Computed values

When the reaction Al(MeCp)I2* → AlI2* + (MeCp)* on Al/Sc-terminated Al3Sc(111) is calculated with rev-vdW-DF2, the Al-C bond length in the transition state (breaking bond) is 2.21 Å, the ν‡ (magnitude of the imaginary frequency, fixed slab) is 32 cm-1, the net Bader charge of the adsorbate at the transition state is -0.91 e and the zero-point energy contribution to the forward activation barrier is -0.01 eV. We ran PBEsol ΔSCF on r2SCAN+rVV10 geometries on a surface Al atom (bonded to 3 O, and to Ru of the adsorbate; 0.5 Å above the adsorbate-free surface's top heavy atom) beside intact adsorbed Ru(EtCp)2 on clean α-Al2O3(0001) surface (adsorbed at a surface density of 0.73 × 10¹⁴ per cm²) (remark: its lab check passed, but had no case like this) and found that its XPS chemical shift of Al 2p3/2 from the substrate component is -0.28 eV. We ran LAK ΔSCF on r2SCAN geometries on an In atom (neighbours O at 2.08, 2.10, 2.20, 2.20, 2.22 and 2.35 Å; nearest metal Ga at 3.05 Å; 2.58 Å from the defect) at interstitial H (charge +1; as a hydroxyl; nearest metals Zn at 2.3 Å, In at 2.6 Å, In at 2.7 Å, In at 2.9 Å and In at 2.9 Å) in amorphous In-Ga-Zn oxide (In:Ga:Zn = 2:1:1) (remark: not checked against measurements; a learned potential made the glass; without the cell's charged background, about 0.2 eV higher per unit of positive charge) and found that its In 3d core-level binding energy shift relative to the In average in the defect-free film is 0.09 eV. When the gas-phase ion-pair formation e⁻ + In(C5Me5)Me → InMe⁺ + C5Me5⁻ + e⁻ is calculated with ωB97M-V//ωB97X-D3(BJ) (remark: not checked against measurements), the thermochemical onset at 0 K is 7.08 eV. When MeOH adsorbed on Ge(100)-(2×1), with one OH and one H on each dimer, and every OH on the same side of the row (non-dissociative adsorption, θ = 0.78 nm⁻²) is calculated with r2SCAN+rVV10, the Bader charge on the adsorbate (net, positive for electron loss) is 0.00 e and the change in vacuum level on adsorption is 0.15 eV. When SiMe3Cl adsorbed on hydroxylated monoclinic HfO2(-111), with 2.3 terminal OH, 2.3 bridging OH and 2.3 H2O per nm² (non-dissociative adsorption, θ = 0.76 nm⁻²) is calculated with r2SCAN+rVV10 (remark: not checked against measurements), the adsorption energy (negative if bound) is -0.68 eV. When adsorbed PF on Ir(111) is calculated with rev-vdW-DF2, the minimum adsorbate–surface P–Ir distance is 2.24 Å and the F-P bond length of the adsorbed species is 1.59 Å. When a regular Si-Ge bond near the interface of SiO2 on Ge(001) (0.2 Å into the amorphous SiO2 from interface 2, total charge 0, reaction: Si-Ge + H2 → Si-H + H-Ge) is calculated with DFT (r2SCAN) (remark: one path at one site in one model; not checked against measurements), the apparent activation energy relative to the separated neutral site and gas-phase H2 is 2.14 eV and the energy of the final state with respect to the neutral site plus free H2 is 0.88 eV. When a Ga atom (bonded to 4 O; 3.61 Å from the defect) at interstitial H (charge +1; as a hydroxyl; nearest metals Ga at 2.3 Å, Zn at 2.4 Å, Ga at 3.3 Å, Zn at 3.3 Å and Zn at 3.4 Å) in amorphous phase of In-Ga-Zn-O with 1:3:2 cation stoichiometry is calculated with HSE06 on r2SCAN geometries (remark: such values missed their lab check; a learned potential made the glass), the ⁷¹Ga NMR quadrupolar coupling parameter C_Q is -18.5 MHz. We ran r2SCAN+rVV10 on wurtzite AlN with Gd on 16.7% of the cation sites ((0001) film at -2% biaxial strain, one quasi-random Al40Gd8N48 cell) (remark: not checked against measurements) and found that its c-axis longitudinal speed of sound under open-circuit conditions is 8.71 km/s. We ran ωB97M-V with measured sublimation enthalpies on the reaction Rh(C2H4)2(acac)(g) + 18 O3(g) → Rh(s) + 9 CO2(g) + 11/2 H2(g) + 18 O2(g) + 2 H2O(g) (acac: acetylacetonate) (remark: this method missed its lab check) and found that its ΔH(298 K) of reaction is -72.44 eV. When the reaction Ta(HBr)(NH2)* → Ta(NH2)* + HBr* on N-terminated ε-TaN(10-11) is calculated with rev-vdW-DF2 (remark: this method puts whole depositions too far uphill), the surface reaction energy ΔE, each adsorbate in its own cell is -0.13 eV. When the reaction HCOOH → CH2O2(CH3)* (in which the surface's Si-C bond parts, with what it took from the surface in brackets) on methylated amorphous SiO2 with 2.8 Si-CH3/nm² and 1.4 OH/nm² (model of SiOCH) (1.45 nm² surface unit cell, gas-phase pressure of 10 Pa) is calculated with transition-state theory on rev-vdW-DF2//r2SCAN+rVV10 (remark: this method missed its lab check on sticking probabilities; one patch of a glass that a learned potential made; the slab may have a lower form; with estimated vibrations), the common logarithm of the forward reaction rate coefficient (per second, from the adsorbed state) at 250 °C is -18.3. When pseudomorphic V on Cu(100) is calculated with DFT (PBEsol) (remark: the same calculation in r2SCAN+rVV10 missed its lab check on wetting; the program warned about an electronic state), the adsorption energy per atom of the first monolayer, free-atom reference (positive = exothermic) is 5.25 eV. We ran HSE06 + transition-state theory with a kT/h prefactor on trivalent Si center back-bonded to two N atoms and one O atom near the Si(001)/Si4O5N2 interface (1.9 Å into the amorphous Si4O5N2 from interface 1, total charge 0, reaction: Si• + H2O → Si-OH + H) (remark: one path at one site in one model; an end point may not be fully relaxed; more than one step, with one saddle converged; not checked against measurements) and found that its zero-point-corrected log10 of the reverse reaction rate in s⁻¹ at 125 °C is 3.6 and its zero-point-corrected log10 of the reverse reaction rate in s⁻¹ at 400 °C is 7.7. When Ge-Ge bond cleavage by HF in the germanium cluster model Ge(GeH3)2(OH)-GeH3 in water (explicit solvation by 3 extra waters, 1 molar etchant, direct channel, not via an adduct) is calculated with LC-ωPBE-D3(BJ)/SMD//B3LYP-D4 (remark: this method missed its lab check; in ωB97M-V/SMD it lies below a neighboring minimum, so is no barrier from that side), the TS2 free energy referenced to the free reactants (H-transfer step, T = 25 °C) is 139.3 kJ/mol. When the gas-phase reaction SiMe3(NC4H8) → SiMe2(NC4H8) + Me (NC4H8: pyrrolidino) is calculated with a collision-limit estimate on CCSD(T)//PBE0-D3(BJ) (remark: not checked against measurements), the upper-bound log10 k(p→∞) at 200 °C, with k in s⁻¹ is -22.9, the upper-bound log10 k(p→∞) at 300 °C, with k in s⁻¹ is -15.7 and the upper-bound log10 k(p→∞) at 400 °C, with k in s⁻¹ is -10.6. When an O atom (bonded to 2 In and 2 Zn; 3.50 Å from the defect) at an O vacancy (charge +2; the missing O was bonded to 1 In and 3 Zn; nearest metals Zn at 2.1 Å, In at 2.2 Å, Zn at 2.3 Å, Zn at 2.4 Å and In at 3.4 Å) in a-InZnO (In:Zn = 1:3) is calculated with HSE06 on r2SCAN geometries (remark: such values missed their lab check; a learned potential made the glass; includes a lasting rearrangement of the glass), the NQCC C_Q for ¹⁷O is -2.39 MHz. When the gas-phase reaction GeH3Br → GeH2 + HBr is calculated with transition-state theory on CCSD(T)//ωB97M-V (remark: not checked against measurements; the saddle lies below the separated products), the log10 k_uni (s⁻¹) in the high-pressure limit at 200 °C is -9.7, the log10 k_uni (s⁻¹) in the high-pressure limit at 300 °C is -5.5 and the log10 k_uni (s⁻¹) in the high-pressure limit at 400 °C is -2.6. When NH3 adsorbate on a hydroxylated TiO2(001) anatase surface with a terminal OH coverage of 4.7 per nm² (coverage 0.78 per nm², reacted: NH4 (with H from the surface, unbound)) is calculated with rev-vdW-DF2//r2SCAN+rVV10 (remark: not checked against measurements; the real surface's reconstruction is left out; other products may be lower), the energy change on reactive adsorption of the gas-phase molecule (negative if exothermic) is -0.94 eV. We ran ωB97M-V/SMD//B3LYP-D4 on Si–Cl bond cleavage in SiH3-Cl by HF in aqueous solution (plus 3 explicit H2O, etchant conc. 1 M, proceeding associatively) (remark: this method missed its lab check; no saddle was found, so a constrained structure stands in for it) and found that its ΔG‡(TS2) with respect to the separated reactants for Si–Cl bond scission at 25 °C is 36.1 kJ/mol. When β-Si3N4(0001) with 6.0 F and 6.0 NH per nm², after adsorbing 2.7 HF per nm² (1.50 nm² cell) is calculated with r2SCAN+rVV10 (remark: a rebuilt layer, which a real surface needn't reach), the surface-modification-induced change in vacuum level relative to the electrostatic potential at the slab center is -0.03 eV. When the reaction Mo(N(CH3)2)4(g) + 8/7 HCHO(g) → Mo(s) + 24/7 HN(CH3)2(g) + 4/7 HCN(g) + 8/7 CO(g) + 4/7 CH3(g) is calculated with r2SCAN+rVV10//rev-vdW-DF2 (remark: this method missed its lab check, putting depositions too far uphill), the reaction energy from total electronic energies is 0.92 eV, the reaction Gibbs energy at 200 °C with all gaseous species at partial pressures of 1 bar is -1.83 eV, the reaction Gibbs energy at 300 °C with all gaseous species at partial pressures of 1 bar is -2.38 eV and the reaction Gibbs energy at 400 °C with all gaseous species at partial pressures of 1 bar is -2.92 eV. We ran ωB97X-D3(BJ) on gaseous SiPh(OMe)2⁻ (singlet, anion of: dimethoxo(phenyl)silicon) and found that its Hirshfeld charge q(Si) is 0.00 e, its Hirshfeld charge on the phenyl ligand is -0.39 e and its partial charge on each coordinated methoxy group in the Hirshfeld scheme is -0.31 e.